r2SCAN molecular dynamics predicts that the recoil ejection of HfCl from the surface of hydroxylated monoclinic HfO2(-111), with 2.3 terminal OH and 2.3 bridging OH per nm², then modified (added HCl: 0.8 per nm²) (kick along the outward normal to the group HfCl as a whole, which has 6 Hf-O bonds to the surface and whose Hf lies 2.41 Å below the highest atom, 1.31 nm² cell at 0 K, one trajectory after a recoil of 14.87 eV, the departing fragment being the kicked atoms with any ligands that hung on them, less any that have broken away) (remark: may be off, as the trajectory didn't conserve energy well) has a normal kinetic energy of the departing fragment at 176.8 fs of 1.00 eV, a normal kinetic energy of the departing fragment at 229.3 fs of 0.95 eV, a normal kinetic energy of the departing fragment at 289.3 fs of 0.63 eV and a normal kinetic energy of the departing fragment at 361.3 fs of 0.40 eV.
r2SCAN ΔSCF on r2SCAN+rVV10 geometries gives a Si atom (bonded to C and 3 Cl) of intact adsorbed SiMeCl3 on clean (0001) surface of ruthenium (coverage = 0.99/nm2) (remark: its lab check passed, but had no case like this; at best metastable, as a reacted form is lower) a Si 2p3/2 binding energy (referenced to the Fermi level, calibrated to one measured line) of 102.90 eV.
DD-PBE0 on HSE06 geometries gives the carbon–vacancy complex (C_Al–Vac_Al) in α-Al₂O₃ (charge +2, spin 2, about C1 symmetry, nucleus: Al with 6 O at 1.83 to 2.01 Å, 1.86 Å from the atom with the most spin) (remark: the ground state is unsure) a ²⁷Al quadrupolar coupling constant of -2.96 MHz and a spin density integrated over the atom's Voronoi cell of -0.009 electrons.
r2SCAN+rVV10 predicts that the etch step (*O)2SiF2 + CF4(g) → (*O)SiF3 + *OCF3 (CF4 breaking the Si-O back bond; once the site has reacted with 1 HF) on amorphous SiO₂ with 4.1 × 10¹⁴ F atoms/cm² (attack on the 1.60 Å bond of the Si with pre-reaction bonds to F (1.56, 1.57 Å) and O (1.60, 1.60 Å), in a cell of 1.45 nm²) (remark: one patch of a glass that a learned potential made; one site of one small amorphous model; the surface is metastable, as it has a lower form) has a change in the slab's outward dipole per simulation cell on going from the unreacted surface to the saddle point of 1.16 e Å and a change in outward dipole moment per cell from the initial surface to the adsorbed products of 0.04 e Å.